rSCAN predicts that RhPtCa₂Si₂ (P2₁/m, #11) (-1.5% biaxial strain in the (001) plane) has a N(E) within ~0.4 eV of EF of 0.522 states/eV per atom.
MACE-MPA-0 (machine-learned potential) predicts that CrIn (P4/nmm) (remark: not the ground state) has a C11 of 120.9 GPa, a C12 of 34.25 GPa, a C13 of 32.26 GPa, a C33 of 63.59 GPa and a C44 of -67.71 GPa.
EAM (force field) predicts that CuAg₈ (C2/m, #12) (+4.5% biaxial strain in the (100) plane) has a volume per atom of 17.3 Å3/atom.
SevenNet-0 (machine-learned potential) gives HoAs₂O₄Cl (P4/mmm, #123) a minimum optical phonon frequency ω_min at the Γ point (imaginary modes negative) of -248.5 cm-1.
PET-OMAD-S (machine-learned potential) predicts that Sn₂Cd₄S₃Te₃ (P3m1, #156) (remark: without LO-TO splitting) has a top zone-centre optical mode of 218 cm-1.
MGGAC predicts that Be₂Si₂P₃As (P1, #1) (P1 order with 58% unlike pairs) has an effective mass of electrons of 0.33 m0.
MACE-MPA-0 (machine-learned potential) predicts that Cu₂AgCo₉ (P-1, #2) (-0.5% biaxial strain in the (001) plane) has an energy relative to the unstrained structure of 0.468 meV/atom and an average of the two in-plane principal stresses (tension taken as positive) of -1.277 GPa.
DFT-HSE06 gives KScSSe (R3m) a volume per atom of 24.6 Å3/atom.
vdW-DF-cx predicts that PbCaTe₂ (P4/mmm, #123) (remark: doubtful: the differences between the cells may be largely numerical noise or rounding) has an arithmetic mean of the Voigt and Reuss shear moduli of 27.24 GPa, a Young's modulus E in the Hill approximation of 68.73 GPa, a C11 of 82.51 GPa, a C12 of 52.28 GPa, a C13 of 11.57 GPa and a C33 of 116.7 GPa.
DFT-PBEsol predicts that Al₂Fe₃Ti (P4/mmm, #123) (-3.6% biaxial strain in the (001) plane, other dimensions held) has a calculated bandgap energy of 0.00 eV.
HSEsol predicts that Cu5Co6Ga (Cmmm) (remark: doubtful: it relaxed to a cell whose proportions differ from the given one's by over 8%) has a net spin moment of 1.00 μB per atom.
PET-OMat-S (machine-learned potential) predicts that RbNa5As2 (Immm) has a formation energy per atom of -0.37 eV per atom.